Computed values

According to LDA, a nanosheet of Ge$_{2}$P$_{2}$Te (space group P$\bar{3}$m1) (thickness of 2 layers) has a density of states within about 0.2 eV of the Fermi level of 0.398 states/eV per atom.
According to PBE, a (100) slab of PtBi$_{2}$ (space group I4/mmm) (film thickness 8.5 Å) has a density of states within about 0.2 eV of the Fermi level of 0.480 states/eV per atom.
According to PBE+D3, a (110) slab of B2 AuMg (film thickness 13.8 Å) has a density of states within about 0.2 eV of the Fermi level of 0.287 states/eV per atom.
According to PBEsol, a thin film exposing the (11$\bar{2}$0) face of TaC (thickness t ≈ 8 Å) (remark: doubtful) has a density of states within about 0.2 eV of the Fermi level of 0.365 states/eV per atom.
At the r²SCAN level, a sheet of CrSeTe (space group P3m1) (3 layers) shows a density of states within about 0.2 eV of the Fermi level of 0.416 states/eV per atom, a spin polarisation near the Fermi level of 46.31 % and a largest spin moment on one atom of 2.738 μB.
According to PBE+D3(BJ), a sheet of CuSn3O4 (space group Pmm2) (2 layers) has a density of states within about 0.2 eV of the Fermi level of 0.217 states/eV per atom.
According to WC, B20 NiSi (space group P2$_{1}$3) has a density of states within about 0.2 eV of the Fermi level of 0.328 states/eV per atom.
At the PBE level, a (10$\bar{1}$0) slab of ordered Zr$_{0.5}$Ti$_{0.5}$N (space group R$\bar{3}$m) (film thickness 3.6 Å) shows a density of states within about 0.2 eV of the Fermi level of 0.660 states/eV per atom.